Computed values

r²SCAN+rVV10 run on monoclinic cesium silver bismuth chloride (CsAgBiCl6) (C2, No. 5), (100) surface, 10.7 Å thick layer (remark: doubtful: the average over energy may be far from the value at the Fermi level itself, and can even change the other way) finished: mean density of states in a window of roughly ±0.2 eV centred on EF = 0.436 states/eV per atom
HSE06 run on monoclinic Pt-Ni-Cu compound PtNi2Cu3 (010) (Cm, No. 8), 6.5 Å thick layer finished: mean density of states in a window of roughly ±0.2 eV centred on EF = 0.244 states/eV per atom, spin polarisation in the vicinity of the Fermi level = 1.47 %, largest local magnetic moment (spin contribution) = 1.087 μB
PBEsol run on tetragonal niobium nitride (Nb4N5) (I4/m, No. 87), (110) surface, 19.3 Å thick layer finished: mean density of states in a window of roughly ±0.2 eV centred on EF = 0.226 states/eV per atom
r2SCAN run on rhombohedral Y-Ni-Cu-Ga compound YNi2CuGa4 (10-10) (R-3m, No. 166), 3.5 Å thick layer finished: mean density of states in a window of roughly ±0.2 eV centred on EF = 0.581 states/eV per atom
v2-sregTM run on AuBi (Fm-3m), (110) surface, 14.4 Å film finished: mean density of states in a window of roughly ±0.2 eV centred on EF = 0.502 states/eV per atom
HSE06 run on Ce-Ru-Al compound Ce2Ru2Al, (010) slab, film thickness ~10 Å finished: mean density of states in a window of roughly ±0.2 eV centred on EF = 0.892 states/eV per atom
MS1 run on rhombohedral Sc-Au-Sn compound Sc4Au3Sn (R-3m, No. 166) finished: mean density of states in a window of roughly ±0.2 eV centred on EF = 0.507 states/eV per atom
r2SCAN run on Ti3Sb (I4/mcm), (101) surface, 9.3 Å film finished: mean density of states in a window of roughly ±0.2 eV centred on EF = 0.970 states/eV per atom